Task: estimate the vdW-DF2 result for RbK₂ScBr₆ [R3].
Answer: enthalpy of formation -2.06 eV per atom

Task: estimate the DFT (r2SCAN) result for AuInSn [F4̄3m].
Answer: enthalpy of formation -0.19 eV per atom